Calculated properties

With SevenNet-l3i5 (machine-learned potential), we obtain for O6 Pb2 Sn1 Ti1 (#25) ((001) in-plane biaxial strain of -0.75%) an energy difference ΔE with respect to the unstrained lattice of 0.600 meV per atom and an average in-plane stress (σ_xx + σ_yy)/2 (tensile > 0) of -0.678 GPa.